Simulation summary

Calculations on Y<sub>2</sub>Mo<sub>2</sub>O<sub>7</sub> in I4<sub>1</sub>/a, No. 88 with r2SCAN+U yield a μ_Mo of 1.15 Bohr magnetons. With r2SCAN+rVV10, we obtain for Ga<sub>3</sub>Bi<sub>2</sub> in R-3c, No. 167 a Fermi-level DOS including spin-orbit effects of 0.29 per eV per atom.